First-principles data

Q: What does transition-state theory on rev-vdW-DF2//r²SCAN+rVV10 (no better than guessing on published processes) give for the initial uptake of dicarbonyl(cyclopentadienyl)(ethyl)ruthenium with no inhibitor on bare Co(0001) surface relative to amorphous SiO₂ with 4.1 OH nm⁻² (precursor partial pressure 10 Pa) (remark: this method missed its lab check on sticking probabilities; first steps on ideal surfaces, not a film's selectivity; one patch of a glass that a learned potential made; the slab has a lower form; this approach missed its lab check on selectivity; uptake on Co(0001) may be too high; uptake on SiO2 is rough)?
A: The log10 of the uptake rate ratio of Co(0001) to SiO₂ at 150 °C is 6.7, the log10 of the uptake rate ratio of Co(0001) to SiO₂ at 250 °C is 6.4 and the log10 of the uptake rate ratio of Co(0001) to SiO₂ at 350 °C is 6.2.